Calculated properties

LDA predicts that monoclinic FeCoNi2 (Cm) (+3% (001) biaxial strain) has a longest distance from Fe to its first shell of neighbours of 2.544 Å and a strain normal to the (001) plane of -2.926 %.

MACE-MPA-0 (machine-learned potential) predicts that trigonal TiCo6Ge3Si3 (P3m1) has an elastic constant C44 of 81.08 GPa, a Poisson's ratio (Hill average) of 0.291, a longitudinal speed of sound in a polycrystal of 6.630 km/s, a transverse speed of sound in a polycrystal of 3.600 km/s and an elastic Debye temperature of 515.2 K.